The O(N)–O(N) center in 2H-aluminum nitride (charge +1, spin 1/2, about Cs symmetry, nucleus: Al with 3 N at 1.85 to 1.88 Å and 1 O at 1.87 Å, 3.21 Å from the atom with the most spin, mean of 2 alike) was studied in HSE06 (remark: this charge is never the stable one), where its ²⁷Al quadrupolar coupling constant equals 10.5 MHz, its asymmetry parameter of the electric-field-gradient (EFG) tensor equals 0.39, its site spin magnetisation (Voronoi-cell integration) equals 0.010 electrons, its l = 0 projected spin population in the atom's PAW sphere equals 0.003 electrons, its integrated p spin density inside the atomic PAW sphere equals 0.004 electrons and its d-projected spin magnetization within the atom's PAW sphere equals 0.001 electrons.